DFT results

PBEsol + Landauer transport gives interstitial carbon impurity in an asymmetric Σ75 coincidence boundary of fcc rhodium, (3 4̄ 0)/(2 1̄1 10), 52.2° (ML-potential energy ranking 17 of 141 (1 = lowest energy), solute loading 0.92 atoms per nm²) (remark: the same calculation in r2SCAN missed its lab check on pure metals' clean boundaries) a segregation-induced change in GB specific resistance of 0.007 fΩ m², a RA product of 0.431 fΩ m², a mean reflection coefficient for electrons arriving from the (3 4̄ 0) grain of 50.2 %, a mean reflection coefficient for electrons arriving from the (2 1̄1 10) grain of 49.6 % and an areal Landauer conductance of 1.159 ×10¹⁵ S/m².

ωB97X-D3(BJ) predicts that gaseous InMe(OAc)⁺ (singlet, cation of: (acetato)(methyl)indium) has a central atom–ligand distance d(In–C) of 2.088 Å, a central atom–ligand distance d(In–O) of 2.109 Å, a ∠C–In–O of 149 ° and an O–In–O valence angle of 62 °.